First-principles data

When Bi3Te2Cl10 (P-1, #2) is calculated with r2SCAN+rVV10, the electron effective mass m* is 27.00 m₀.
When ordered W0.5Mo0.5Cr2 (F-43m, #216) is calculated with DFT-r2SCAN, the minimum Cr–Cr interatomic distance is 2.39 Å, the distance between the nearest molybdenum and chromium atoms is 2.81 Å and the distance between the nearest tungsten and chromium atoms is 2.81 Å.